## Ba3OS2 (space group P-3m1), +2.4% uniaxial strain along [1-100], other dimensions held
HSE06 hybrid DFT results
average distance from each atom to its closest neighbor: 3.018 Å
shortest bond length from S to its first coordination sphere: 3.156 Å
distance from sulfur to the furthest atom in its first coordination sphere: 3.171 Å